Calculated properties

When the (100) surface of TiNbSi4 (C2/m) (20.4 Å film) is calculated with HSE06, the calculated VBM–CBM gap is 0.0 eV.

When a (110) film of Ba3Ag5 (about 9 Å thick, with Ca for the outermost Ba) is calculated with HSE06, the calculated VBM–CBM gap is 0.0 eV.

We ran HSE12 on the (010) surface plane of monoclinic SrAuSbTe$_{3}$ (P2$_{1}$/m, no. 11) (4.4 Å film) and found that its calculated VBM–CBM gap is 1.6 eV.

We ran LDA on the (001) surface plane of monoclinic Rb$_{2}$TcBr$_{2}$I$_{4}$ (C2/m, no. 12) (18.9 Å film) and found that its calculated VBM–CBM gap is 0.0 eV.